DFT results

[rev-vdW-DF2 with spin-orbit coupling] 6-layer WS2 stacked AbA CaC AbA CaC AbA BcB from the bottom up, registry given bottom first, anions in caps (remark: not checked against measurements): layer 6 contribution to the VBM (layers counted from the bottom) = 7 %, E_CBM(0.53 Γ→K) − E_vac (top side) = -4.495 eV, wavefunction weight on layer 1 from the bottom at the conduction band edge E_c = 7 %, wavefunction weight on layer 2 from the bottom at the conduction band edge E_c = 23 %, wavefunction weight on layer 3 from the bottom at the conduction band edge E_c = 24 %, wavefunction weight on layer 4 from the bottom at the conduction band edge E_c = 31 %